Calculated properties

compound & system & method & remark & transition-state energy (relative to the separated reactants) [eV] \\
\hline
Si(100) (2×1) reconstructed surface with every dimer atom capped by one H & reaction Si-H* + MoOF4 → Si-F* + MoHOF3, slab cell with a surface area of 1.18 nm² & r²SCAN+rVV10 & this method missed its lab check on barriers & 0.41 \\